## NiPtSi (P4/nmm, tetragonal)
MACE-MPA-0 (machine-learned potential) results
bulk modulus B0: 201 GPa

## ZrV5Ga2N2 (Amm2)
PBEsol+DMFT results
highest long-lived on-site d-electron moment in the paramagnetic (PM) phase: 0.348 Bohr magnetons
largest instantaneous d-electron local moment: 1.884 Bohr magnetons
quasiparticle mass enhancement 1/Z: 1.370

## NiAgNbTa (P4mm, tetragonal)
r2SCAN results
density of states within about 0.2 eV of the Fermi energy: 0.711 states/eV per atom
average vF: 2.960 10⁵ m/s
orientationally averaged unscreened plasma frequency: 3.669 eV
in-plane Drude plasma frequency: 3.943 eV
Drude plasma energy ħω_p along the c axis: 3.049 eV
mean ρ0 × λ over crystal directions: 13.63 10⁻¹⁶ Ω m²

## LiKSe (P-6m2, hexagonal)
PBEsol results
average electron effective mass: 0.28 mₑ